Simulation summary

Formula; Space group; System; Method; Remark; Result; observed
Ni2CuO4(103); I41/amd; -; r2SCAN; -; E_surf 1.26 J/m2; -
CrLi2NaO4; I-42m; -; r²SCAN+U; -; formation energy -2.10 eV atom⁻¹; -
Hf30Sc6N24F; P1; no spin; r2SCAN; -; "density 11.91 g/cm^3; atomisation energy per atom 7.05 eV atom⁻¹; DOS(EF) 0.37 per eV per atom"; -
Ga5Li(11-21); P6/mmm; -; r²SCAN+rVV10; perhaps lowered by a distortion; E_surf 0.22 J/m2; -
Ga26PbN27; Fm-3m; -; r²SCANh; -; calculated E_gap 0.00 eV; -
Sr5Sb2O2; Ima2; -; r²SCAN+rVV10; -; "density 4.50 g/cm^3; formation energy ΔEcp relative to the most competing phases 68 meV per atom; atomisation energy per atom 4.36 eV atom⁻¹"; -
HfCuSi; I4/mmm; -; r2SCAN; -; V/N 15.1 Å^3/atom; -
ilmenite-type zinc metatitanate; R-3; -; optB86b-vdW; -; formation energy -2.57 eV atom⁻¹; formation enthalpy -309.1 kcal/mol (298 K)
C15 Ni2Hf(311); Fd-3m; -; r2SCAN; -; r2SCAN energy change on adsorption of NH3 without dissociation -1.44 eV; -
zinc blende beryllium telluride(110); -; slab: large; the study of adsorption in HSE06 (starting from r²SCAN+rVV10's structures); -; adsorption energy E_ads of CO calculated with the HSE06 hybrid functional -0.71 eV; -
YInO3; R-3; -; r2SCAN; -; "shear modulus 62 GPa; Young modulus 165 GPa"; -
MgCaS2; R-3m; -; r²SCAN+rVV10; -; "Wulff shape elongation 1; equilibrium morphology flatness 1; area fraction of the dominant facet family in the Wulff shape 100 %; mean surface energy of the equilibrium morphology 0.603 J/m2; formation energy at a particle size of 5 nm -1.952 eV atom⁻¹; Wulff crystal sphericity 0.81"; -